DFT results

r²SCAN+rVV10 predicts that the etch step *NbCl2 + *Cl → NbCl3(g) (the Nb is an adatom, and takes Cl from the terrace) on Nb(110) with a terrace Cl density of 3.3 per nm² (1.23 nm² supercell) has a r(Nb-Cl) at the TS, bond formed of 3.20 Å, a r‡(Nb-Cl), shorter of two cleaved bonds of 2.54 Å, a Nb–Cl distance at the saddle point, longer of two bonds broken by the reaction of 3.60 Å and a lower-bound estimate of the imaginary harmonic frequency at the transition state of 92 cm^-1.